CoCuAl in I4mm was studied in PET-OMat-S (machine-learned potential), where its C44 equals 113.6 GPa, its VRH Poisson's ratio equals 0.306, its polycrystalline longitudinal sound velocity equals 5.918 km s⁻¹, its transverse sound velocity vt of the polycrystalline aggregate equals 3.128 km s⁻¹ and its Debye temperature from elastic constants equals 455.5 K.

Within r²SCAN-L, Ta2GaC (tantalum gallium carbide) in No. 166 is found to have an enthalpy of formation of -0.44 eV per atom.